At the r²SCAN+rVV10 level, RbIn₅Te₈ [I4̄m2] shows a volume per atom of 37.8 Å3/atom. At the r2SCAN level, HfNb3Zn [P4mm] shows a volume per atom of 18.0 Å3/atom. At the r2SCAN level, Sm₂Zr₃O₉ [P1̄] (treated as non-magnetic) shows a volume per atom of 12.9 Å3/atom. At the r2SCAN level, NaCa₃Bi₂N₄ [Pmmm] shows a volume per atom of 23.9 Å3/atom.